Computed values

Compound; Symmetry; Theory; Remark; Alloy formation enthalpy from the Cm parent compounds Hf5SSe9 and Zr5SSe9 [meV per atom]
HfZr4SSe9; Cm; HSE06+D3(BJ); doubtful: it includes the strain energy of another functional's geometry; -0.774